Simulation summary

| Formula | Space group | Method | Magnetic moment per atom [μB per atom] |
|---|---|---|---|
| hexagonal PtMg3 | P63cm | r²SCAN | 0.00 |
| trigonal Zr3Te2S4 | P3m1 | HSE | 0.00 |
| tetragonal In4GeSb4 | I4/m | r2SCAN+rVV10 | 0.00 |
| tetragonal Al2Y | I41/amd | r²SCAN | 0.00 |